Relaxed structures from a DFT study of Ga on In's site at the In core of the 90° Shockley partial in InP (F-43m)

They can include metastable forms and reference structures, such as a clean host or a free molecule. Learned potentials proposed many of the starting structures, and made any amorphous part.

The defect in the dipole's cell (GaIn287P288, charge +2), relaxed in r2SCAN:
576
Lattice="20.4103 -20.5032 0.021 22.9027 20.5032 -0.0398 0 0 16.707" pbc="T T T"
P 11.42 -10.671 0.02
In 21.09 -9.822 0.004
P 21.139 -7.262 0.009
P 28.306 -7.267 0.006
In 8.963 -6.374 0.013
In 23.548 -6.398 0.006
In 30.705 -6.429 0.028
P 30.783 -3.865 0.013
P 37.696 -3.928 -0.002
P 8.879 -3.802 0.004
P 16.486 -3.84 -0.001
P 23.695 -3.838 0.004
In 18.935 -2.986 0.005
In 26.103 -2.961 -0.005
P 3.597 -0.438 0.011
P 19.345 -0.449 -0.007
In 8.249 0.502 0.005
P 36.881 2.937 -0.011
P 22.071 2.989 -0.004
P 15.021 3.108 0.014
In 17.4 3.911 0.014
In 24.491 3.865 -0.009
P 17.448 6.45 0.015
P 24.602 6.421 -0.003
P 31.885 6.358 0.037
In 34.308 7.247 -0.009
In 12.671 7.271 -0.003
In 19.842 7.288 0.002
In 27.023 7.266 0
P 12.654 9.803 -0.004
P 19.846 9.837 0.007
P 27.058 9.829 -0.007
In 15.051 10.635 0.04
In 22.242 10.696 -0.008
In 29.477 10.683 0.004
P 22.189 13.254 -0.017
P 29.451 13.253 -0.02
In 17.396 14.029 -0.002
In 24.592 14.104 -0.024
In 31.867 3.778 0.113
P 15.009 13.18 0.092
In 14.579 0.597 0.231
In 33.186 -3.087 0.29
P 33.933 -0.615 0.901
In 12.095 0.604 1.505
P 36.008 -0.628 1.738
P 12.76 -3.719 1.939
In 12.676 -6.307 2.033
P 30.047 -0.498 2.01
In 25.381 0.444 1.997
In 40.861 0.451 2.019
P 11.442 3.034 2.047
In 6.744 3.921 2.047
In 9.07 7.292 2.04
In 23.229 17.512 2.039
P 22.866 20.061 2.008
P 17.631 -17.504 2.08
In 20.04 -16.645 2.081
P 19.916 -14.093 2.086
P 27.087 -14.046 2.066
In 15.03 -13.265 2.095
In 22.319 -13.237 2.085
P 15.037 -10.684 2.094
P 22.288 -10.683 2.088
P 29.454 -10.676 2.081
In 31.864 -9.89 2.098
In 10.216 -9.772 2.112
In 17.465 -9.823 2.096
In 24.685 -9.817 2.089
P 31.848 -7.356 2.099
P 17.517 -7.254 2.105
P 24.722 -7.265 2.092
P 10.236 -7.18 2.098
In 19.946 -6.404 2.099
In 27.122 -6.421 2.089
P 27.227 -3.864 2.082
P 5.236 -3.816 2.096
P 20.097 -3.842 2.107
In 36.516 -3.14 2.101
In 22.524 -2.968 2.089
In 29.623 -3.039 2.097
In 7.656 -2.921 2.126
In 15.291 -2.934 2.071
P 15.918 -0.447 2.144
P 22.935 -0.427 2.065
In 4.815 0.439 2.096
In 18.291 0.43 2.122
P 4.398 2.978 2.057
P 18.517 2.984 2.098
P 25.707 2.99 2.067
In 35.545 3.72 2.076
In 28.163 3.822 2.074
In 20.912 3.858 2.093
In 13.803 3.955 2.073
P 35.51 6.317 2.066
P 21.01 6.413 2.092
P 28.244 6.39 2.082
P 13.851 6.482 2.098
In 30.677 7.235 2.13
In 16.259 7.273 2.106
In 23.412 7.282 2.087
P 16.251 9.814 2.123
P 23.441 9.841 2.083
P 30.708 9.819 2.092
In 18.643 10.667 2.098
In 25.851 10.697 2.08
P 18.59 13.218 2.095
P 25.818 13.261 2.067
In 20.975 14.088 2.074
In 28.233 14.121 2.072
P 20.843 16.645 2.052
In 34.229 -6.535 2.227
P 7.285 -0.369 2.18
P 33.035 2.883 2.25
P 34.168 -3.998 2.412
In 32.351 0.415 2.651
P 12.33 -0.436 3.867
P 39.572 -0.436 4.035
In 28.824 0.426 4.043
In 37.088 0.43 3.983
In 11.637 -2.9 4.097
P 3.549 -0.449 4.122
P 26.436 -0.441 4.139
In 1.139 0.436 4.121
P 14.935 2.971 4.135
P 36.855 2.973 4.144
P 7.884 3.106 4.134
In 39.292 3.844 4.122
In 10.267 3.958 4.13
P 10.264 6.491 4.128
P 24.441 16.647 4.132
In 19.64 17.527 4.127
P 21.229 -17.519 4.169
In 23.622 -16.654 4.169
P 16.278 -14.098 4.178
P 23.509 -14.104 4.172
In 18.698 -13.243 4.174
In 25.897 -13.237 4.171
P 11.423 -10.682 4.19
P 18.678 -10.683 4.179
P 25.856 -10.692 4.176
In 28.252 -9.864 4.173
In 13.834 -9.768 4.173
In 21.092 -9.828 4.178
P 21.14 -7.27 4.183
P 28.251 -7.327 4.179
P 13.861 -7.18 4.158
In 30.663 -6.588 4.192
In 16.313 -6.368 4.19
In 23.546 -6.403 4.179
In 9.028 -6.252 4.187
P 30.642 -4.067 4.17
P 37.706 -3.902 4.202
P 16.431 -3.802 4.205
P 23.684 -3.847 4.177
P 9.065 -3.64 4.184
In 3.938 -2.995 4.169
In 18.901 -2.967 4.191
In 26.092 -2.989 4.17
In 14.724 0.403 4.216
In 21.79 0.437 4.19
P 29.355 2.945 4.186
P 22.089 2.987 4.176
In 17.325 3.837 4.175
In 24.508 3.855 4.161
P 31.88 6.349 4.241
P 17.415 6.392 4.19
P 24.617 6.418 4.168
In 34.31 7.232 4.16
In 12.662 7.3 4.182
In 19.812 7.253 4.179
In 27.037 7.276 4.167
P 12.647 9.834 4.182
P 19.832 9.807 4.181
P 27.081 9.846 4.163
In 15.057 10.621 4.218
In 22.227 10.677 4.172
In 29.502 10.722 4.171
P 22.177 13.235 4.162
P 29.51 13.307 4.153
In 17.398 14.047 4.189
In 24.578 14.09 4.152
P 19.355 -0.435 4.255
In 8.37 0.591 4.34
In 31.85 3.77 4.332
P 15.03 13.158 4.268
In 32.928 -3.122 4.491
P 32.251 -0.634 5.13
In 10.845 0.596 5.641
P 30.172 -0.633 5.952
P 36.128 -0.499 6.13
In 40.812 0.435 6.128
P 5.199 -3.858 6.246
In 29.585 -3.127 6.244
In 7.604 -2.939 6.239
P 6.974 -0.449 6.235
In 4.612 0.431 6.249
P 4.38 2.984 6.242
P 11.442 3.037 6.177
In 6.743 3.901 6.235
In 13.831 3.865 6.229
In 28.128 3.851 6.248
P 13.843 6.415 6.248
In 9.064 7.296 6.221
P 25.801 13.235 6.238
In 20.972 14.091 6.246
In 28.214 14.088 6.232
P 20.832 16.651 6.22
In 23.218 17.517 6.214
P 22.844 20.068 6.157
P 17.602 -17.515 6.254
In 20.017 -16.656 6.255
P 19.905 -14.101 6.265
P 27.085 -14.059 6.27
In 15.071 -13.214 6.268
In 22.311 -13.246 6.263
P 22.281 -10.691 6.269
P 29.453 -10.669 6.265
P 15.05 -10.643 6.263
In 31.858 -9.867 6.293
In 10.217 -9.778 6.276
In 17.479 -9.811 6.267
In 24.679 -9.829 6.266
P 24.71 -7.277 6.27
P 31.848 -7.332 6.304
P 10.233 -7.189 6.269
P 17.527 -7.249 6.268
In 27.113 -6.455 6.275
In 19.953 -6.402 6.271
In 12.669 -6.305 6.27
P 27.193 -3.901 6.269
P 20.1 -3.846 6.272
P 12.735 -3.716 6.282
In 22.527 -2.976 6.269
In 36.509 -3.047 6.274
In 15.243 -2.921 6.314
P 22.934 -0.436 6.284
In 18.114 0.433 6.327
In 25.347 0.457 6.258
P 18.486 2.975 6.268
P 25.687 3 6.262
In 20.895 3.84 6.259
In 35.641 3.845 6.275
P 21.001 6.399 6.265
P 28.232 6.411 6.263
P 35.559 6.406 6.251
In 16.239 7.252 6.277
In 23.406 7.264 6.255
In 30.663 7.259 6.305
P 16.245 9.797 6.303
P 23.434 9.824 6.257
P 30.702 9.833 6.266
In 18.639 10.649 6.269
In 25.844 10.674 6.251
P 18.594 13.199 6.267
In 34.24 -6.525 6.371
P 15.644 -0.383 6.446
P 33.222 2.941 6.43
P 34.193 -3.983 6.487
In 33.847 0.465 6.82
P 10.564 -0.427 8.029
In 29.127 0.434 8.195
In 37.364 0.404 8.165
In 10.285 3.931 8.242
P 21.218 -17.52 8.347
In 23.608 -16.649 8.343
In 25.896 -13.202 8.346
P 8.855 -3.826 8.337
In 3.95 -3.007 8.336
In 26.104 -2.963 8.349
In 11.267 -2.9 8.267
P 3.491 -0.467 8.343
P 39.754 -0.452 8.269
P 26.638 -0.435 8.267
In 1.072 0.429 8.323
In 8.179 0.429 8.27
P 36.881 2.936 8.343
P 7.939 2.989 8.294
P 29.392 2.975 8.314
P 14.999 3.094 8.345
In 24.485 3.86 8.348
In 39.292 3.856 8.318
P 10.259 6.462 8.301
In 34.309 7.249 8.343
In 12.664 7.265 8.326
P 12.652 9.8 8.344
P 27.052 9.82 8.346
In 22.235 10.686 8.344
P 22.178 13.244 8.336
P 29.44 13.237 8.33
In 24.58 14.091 8.325
P 24.444 16.649 8.304
In 19.64 17.494 8.317
P 16.281 -14.088 8.357
P 23.514 -14.096 8.353
In 18.7 -13.235 8.356
P 11.419 -10.668 8.371
P 18.676 -10.675 8.358
P 25.879 -10.657 8.356
In 13.838 -9.784 8.36
In 21.09 -9.822 8.356
In 28.284 -9.829 8.361
P 21.139 -7.263 8.361
P 28.308 -7.275 8.365
P 13.882 -7.203 8.35
In 8.95 -6.388 8.354
In 16.331 -6.393 8.362
In 23.549 -6.399 8.359
In 30.705 -6.432 8.382
P 30.784 -3.867 8.367
P 37.695 -3.928 8.351
P 16.472 -3.836 8.367
P 23.696 -3.839 8.357
In 18.923 -2.987 8.367
P 19.317 -0.447 8.388
In 21.738 0.439 8.353
P 22.063 2.985 8.356
In 17.381 3.897 8.358
P 17.44 6.438 8.366
P 24.597 6.415 8.352
P 31.885 6.358 8.39
In 19.834 7.279 8.354
In 27.019 7.258 8.354
P 19.84 9.828 8.36
In 15.048 10.634 8.389
In 29.472 10.671 8.356
P 15.008 13.179 8.445
In 17.395 14.028 8.351
In 31.869 3.778 8.466
In 33.187 -3.087 8.644
In 14.563 0.585 8.589
P 33.937 -0.615 9.254
In 12.032 0.657 9.797
P 36.01 -0.629 10.092
P 12.717 -3.65 10.335
P 11.446 3.086 10.327
In 6.756 3.901 10.342
P 17.626 -17.506 10.436
In 20.032 -16.645 10.438
P 19.913 -14.093 10.442
P 27.092 -14.067 10.425
In 15.029 -13.264 10.447
In 22.315 -13.236 10.438
P 15.037 -10.683 10.445
P 22.287 -10.683 10.442
P 29.458 -10.702 10.446
In 31.862 -9.899 10.448
In 17.465 -9.825 10.449
In 24.685 -9.818 10.443
P 24.723 -7.266 10.445
P 10.234 -7.179 10.444
In 27.124 -6.424 10.444
In 12.661 -6.259 10.408
P 27.229 -3.867 10.435
P 5.2 -3.847 10.442
In 22.526 -2.971 10.441
In 15.266 -2.944 10.437
P 7.13 -0.464 10.407
P 30.051 -0.5 10.362
P 22.937 -0.43 10.422
In 4.669 0.429 10.398
In 25.383 0.443 10.35
In 40.848 0.448 10.386
P 4.398 2.98 10.409
P 25.707 2.989 10.422
In 35.546 3.72 10.43
In 20.894 3.85 10.448
In 28.163 3.821 10.428
In 13.813 3.981 10.396
P 35.509 6.318 10.419
P 20.999 6.405 10.446
P 28.243 6.389 10.436
P 13.847 6.501 10.439
In 9.082 7.26 10.403
In 23.402 7.272 10.441
P 23.431 9.831 10.437
P 30.708 9.818 10.446
In 25.842 10.682 10.433
P 18.587 13.216 10.449
P 25.801 13.245 10.419
In 20.972 14.085 10.428
In 28.215 14.093 10.419
P 20.838 16.641 10.407
In 23.223 17.507 10.394
P 22.849 20.056 10.388
In 10.218 -9.772 10.463
P 31.846 -7.364 10.452
P 17.519 -7.258 10.458
In 19.947 -6.407 10.451
P 20.1 -3.847 10.459
In 36.516 -3.143 10.455
In 7.629 -3.011 10.459
In 29.625 -3.041 10.451
In 18.224 0.428 10.509
P 18.491 2.978 10.453
In 30.678 7.234 10.483
In 16.259 7.277 10.453
P 16.249 9.816 10.474
In 18.642 10.666 10.45
In 34.227 -6.539 10.58
P 15.82 -0.442 10.56
P 33.036 2.883 10.603
P 34.167 -4.001 10.766
In 32.354 0.415 11.004
In 37.084 0.428 12.341
P 39.568 -0.438 12.403
P 11.984 -0.27 12.411
In 28.829 0.426 12.394
P 21.235 -17.52 12.524
In 23.624 -16.65 12.521
P 16.277 -14.102 12.529
P 23.507 -14.103 12.527
In 18.696 -13.245 12.528
In 25.894 -13.24 12.519
P 11.422 -10.681 12.544
P 18.678 -10.686 12.531
P 25.857 -10.695 12.529
In 28.255 -9.873 12.528
In 13.834 -9.77 12.522
In 21.091 -9.83 12.531
P 21.142 -7.273 12.534
P 28.252 -7.334 12.534
P 13.864 -7.179 12.503
In 30.663 -6.592 12.546
In 16.318 -6.373 12.544
In 23.547 -6.404 12.53
In 9.024 -6.286 12.536
P 30.642 -4.071 12.524
P 23.688 -3.849 12.527
P 9.047 -3.67 12.525
In 3.937 -3.007 12.524
In 18.906 -2.974 12.543
In 26.094 -2.988 12.52
In 11.579 -2.838 12.498
P 3.556 -0.455 12.507
P 26.443 -0.441 12.488
In 1.136 0.434 12.496
In 21.783 0.435 12.539
In 7.839 0.66 12.499
P 29.357 2.945 12.539
P 14.899 2.995 12.487
P 22.082 2.984 12.527
P 36.852 2.971 12.499
P 7.931 3.139 12.49
In 17.314 3.836 12.533
In 39.289 3.841 12.478
In 10.366 3.881 12.456
In 24.504 3.853 12.513
P 10.271 6.422 12.501
P 17.404 6.391 12.543
P 24.614 6.415 12.521
In 19.805 7.25 12.534
In 34.31 7.233 12.514
In 12.657 7.29 12.53
In 27.034 7.273 12.52
P 12.64 9.823 12.536
P 19.828 9.804 12.535
P 27.077 9.843 12.517
In 22.224 10.674 12.526
In 29.499 10.715 12.525
P 22.175 13.232 12.516
P 29.501 13.3 12.505
In 17.394 14.042 12.544
In 24.575 14.086 12.507
P 24.439 16.644 12.487
In 19.638 17.525 12.484
P 37.705 -3.905 12.558
P 16.436 -3.809 12.555
P 19.346 -0.439 12.607
In 14.572 0.448 12.591
P 31.88 6.35 12.595
In 15.052 10.614 12.571
P 15.026 13.151 12.622
In 31.851 3.77 12.686
In 32.927 -3.125 12.845
P 32.252 -0.636 13.483
P 30.173 -0.633 14.305
Ga 11.389 0.679 14.447
P 36.122 -0.502 14.486
In 40.82 0.436 14.491
P 22.858 20.07 14.533
P 17.606 -17.515 14.608
In 20.021 -16.657 14.611
P 19.903 -14.102 14.619
P 27.091 -14.052 14.617
In 15.071 -13.221 14.618
In 22.307 -13.246 14.619
P 15.053 -10.652 14.608
P 22.279 -10.691 14.622
P 29.458 -10.685 14.618
In 31.859 -9.872 14.65
In 10.218 -9.78 14.633
In 17.48 -9.817 14.619
In 24.676 -9.826 14.615
P 17.534 -7.257 14.617
P 24.709 -7.276 14.622
P 10.233 -7.187 14.627
In 27.111 -6.451 14.624
In 19.958 -6.407 14.621
In 12.674 -6.319 14.614
P 20.109 -3.852 14.619
P 27.192 -3.899 14.621
P 5.213 -3.842 14.606
P 12.752 -3.725 14.609
In 29.584 -3.127 14.596
In 7.639 -2.995 14.589
In 22.533 -2.978 14.618
In 36.507 -3.049 14.629
P 7.134 -0.445 14.618
P 22.946 -0.44 14.623
In 4.68 0.435 14.602
In 25.356 0.458 14.605
P 4.404 2.985 14.588
P 11.456 2.992 14.589
P 18.479 2.977 14.621
P 25.689 3.002 14.612
In 20.892 3.841 14.611
In 35.639 3.844 14.629
In 6.754 3.919 14.624
In 13.875 3.888 14.615
In 28.129 3.852 14.6
P 13.832 6.427 14.611
P 21.001 6.401 14.618
P 28.233 6.412 14.617
P 35.558 6.405 14.604
In 9.079 7.278 14.584
In 16.24 7.251 14.636
In 23.407 7.267 14.608
P 23.437 9.828 14.611
P 30.702 9.836 14.621
In 18.638 10.649 14.623
In 25.848 10.68 14.605
P 18.594 13.199 14.621
P 25.808 13.245 14.593
In 20.973 14.092 14.601
In 28.222 14.096 14.589
P 20.837 16.652 14.575
In 23.224 17.519 14.573
P 31.847 -7.336 14.658
In 34.239 -6.528 14.726
In 15.258 -2.917 14.661
In 18.094 0.435 14.666
In 30.664 7.26 14.66
P 16.242 9.796 14.658
P 34.192 -3.985 14.841
P 15.608 -0.368 14.767
P 33.22 2.94 14.784
In 33.843 0.464 15.175
P 10.626 -0.426 16.357
In 29.126 0.434 16.549
In 37.361 0.405 16.517
In 11.313 -2.948 16.601
P 39.749 -0.453 16.622
P 26.638 -0.433 16.62
P 21.233 -17.521 16.695
In 23.623 -16.653 16.703
P 16.28 -14.088 16.711
P 23.516 -14.098 16.702
In 18.7 -13.236 16.711
In 25.893 -13.194 16.699
P 18.676 -10.675 16.713
P 25.877 -10.651 16.703
In 13.844 -9.803 16.705
In 28.281 -9.819 16.704
P 13.896 -7.229 16.683
In 16.338 -6.398 16.707
In 3.973 -2.989 16.707
In 1.143 0.431 16.673
In 21.758 0.442 16.687
P 7.947 3.035 16.679
P 29.391 2.975 16.667
In 10.313 3.922 16.694
In 39.293 3.856 16.671
P 10.272 6.452 16.665
P 24.465 16.664 16.66
In 19.641 17.494 16.671
